Computed values

Q: What does r2SCAN give for 4H-germanium?
A: The magnetization M is 0.00 μB/atom.

Q: What does r2SCAN give for rhombohedral KSr2P [No. 166]?
A: The magnetization M is 0.00 μB/atom.

Q: What does r2SCAN give for AlBO3 [Cmcm]?
A: The magnetization M is 0.00 μB/atom.

Q: What does r²SCAN+U give for orthorhombic Ti2VO6 [No. 31]?
A: The magnetization M is 0.00 μB/atom.

Task: estimate the r²SCAN+rVV10 result for tetragonal Th4GeTeSe2 [No. 123].
Answer: magnetization M 0.00 μB/atom

Q: What does r2SCAN give for SrNiSi3 [I4mm]?
A: The magnetization M is 0.00 μB/atom.

Q: What does r²SCAN+U give for triclinic Cs6Ni5O9(O2) [No. 2] (remark: the magnetic order is undecided)?
A: The magnetization M is 0.18 μB/atom.

Q: What does r²SCANh give for LiReO4 [I41/a]?
A: The magnetization M is 0.00 μB/atom.